beta-Sn [I4₁/amd, no. 141] / time-dependent r2SCAN / TDDFT principal electron energy-loss peak position: 13.6 eV
CaTa2N3 [P63/mcm] / r2SCAN with spin-orbit coupling / signed inversion gap at the r2SCAN level (positive if normal, negative if inverted): -0.65 eV
defect chalcopyrite HgGa2Te4 [I-4] / r2SCANh / theoretical smallest valence-to-conduction band separation at the same k-point: 1.58 eV / theoretical band gap with SOC: 1.30 eV / ρ: 6.20 g/cm³ / energy above the lowest-energy combination of other phases: -21 meV atom⁻¹ [experimental value: density = 6.42 g/cm³ (tetragonal defect chalcopyrite type, directly measured density)]
PdAg3 [I4/mmm] / DFT-r2SCAN / total magnetic moment per atom: 0.00 μB per atom
trigonal Y₃BiSe₂ [P-3m1, no. 164] / DFT-r2SCAN / compression modulus: 74 GPa
tetragonal SrNi₂As₂ [I4/mmm, no. 139] / DFT-r2SCAN / ΔHf: -0.73 eV per atom
hexagonal BaTiO3 [P63/mmc] / the Bethe-Salpeter equation (on r2SCAN's bands) / Eb^BSE (lowest singlet exciton): 0.354 eV / exciton singlet–triplet splitting: 24.7 meV / first bright exciton's oscillator strength in its most strongly absorbed polarisation: 2.3 per nm³ / total oscillator strength of the lowest bright exciton: 0.76 per nm³ / energy difference ΔE between the first non-dark singlet state and the lowest singlet state: 160 meV / energy spacing from the lowest singlet (S1) to the first bright excitonic state: 301 meV
orthorhombic Mn₂VO₅ [Pnma, no. 62] / HSE06, on the structure from r2SCAN+U / ε_inf: 5.14
orthorhombic InAl₂N₃ [Cmc2₁, no. 36] / DFT-r2SCAN / energy of the next band above the CBM at the same k-point, relative to the CBM: 2.37 eV / smallest separation ΔE_min to the next band for near-edge hole states: 0.00 eV / effective hole mass mh* along the direction of smallest mass: 0.86 m_0 / highest hole effective mass in any crystal direction: 2.93 m_0 / magnitude of the exchange splitting of the valence band edge: 0.00 eV / vertical energy spacing from the valence band edge to the next band below: 0.06 eV
zircon (ZrSiO₄) / a learned potential, Reuss's bound at 300 K, on a structure that the potential relaxed and DFT didn't / bulk modulus in the Reuss approximation at room temperature computed with a machine-learned force field: 227.7 GPa [experimental value: bulk modulus = 227 GPa (zircon, single crystal, 298 K, assumed K' of 6.5; data considered anomalous, high-pressure X-ray diffraction)]
monoclinic CaV₃O₈ [P2₁/m, no. 11] / r2SCAN+U / compression modulus: 82 GPa
orthorhombic LiAsF₆·H₂O [Imma, no. 74] / r2SCAN+rVV10 / elastic shear modulus: 21 GPa / tensile modulus: 51 GPa
tetragonal Nb₄Ni₄Si₇(100) surface [I4/mmm, no. 139], non-spin-polarized / DFT-r2SCAN / WF: 4.89 eV
MgMnSe2 [P-4m2] / DFT-HSE06 / theoretical electronic band gap: 3.46 eV
tetragonal AgMg₂GaS₄ [I-42m, no. 121] / DFT-r2SCAN / κph,a (300 K, r2SCAN BTE): 3.57 W/mK / lattice contribution to the thermal conductivity along b at room temperature (Boltzmann transport, r2SCAN meta-GGA): 3.57 W/mK / lattice thermal conductivity κL in the c direction at room temperature from the phonon BTE with the r2SCAN functional: 2.99 W/mK / r2SCAN BTE mean free path Λ50 at 50% thermal conductivity accumulation at room temperature: 39.6 nm / mean κ_lat at room temperature with no phonon–isotope scattering (r2SCAN phonon BTE): 3.42 W/mK / four-phonon scattering fraction for heat-carrying modes at room temperature from the Boltzmann transport equation with r2SCAN: 22.2 %
HfSnO4 [Cmmm] / HSE06 with spin-orbit coupling / n-side electron DOS mass: 0.38 m_0 / theoretical excess of the smallest direct bandgap over the fundamental bandgap: 0.00 eV